Computed values

At the r2SCAN+rVV10 level, the reaction Sn(NMe2)4 → Sn(NMe2)3* + NMe2* (dissociative adsorption) on bare α-quartz SiO2(0001), closed by siloxane bridges (1.44 nm² cell) shows a Bader net atomic charge on the reacting Si atom, transition state of 3.27 e, a Bader net atomic charge on the reacting O atom, transition state of -1.51 e, a Bader net atomic charge on the reacting Sn atom, transition state of 2.24 e and a Bader net atomic charge on the reacting N atom, transition state of -1.54 e.